substitutional Ga on an Si site near the amorphous SiO₂/amorphous InGaZnO₄ interface, 1.3 Å into the amorphous SiO2 from interface 1, at a site bonded to 4 O; HISS (remark: one site in one model; involves a charge at which the stack's own anions bond to each other; the same calculation in HSE06 missed its lab check); E(+1/-1) − E_V, with E_V of amorphous InGaZnO₄: 1.24 eV